Simulation summary

crystal  system  functional  remark  DOS near E_F (about ±0.4 eV) [states/eV per atom]
Laves phase Bi2Rb  neutral Ar_i center, cell size N_atoms = 24  optB88-vdW  doubtful: the k-mesh, or the interpolation on it, may be too coarse  0.317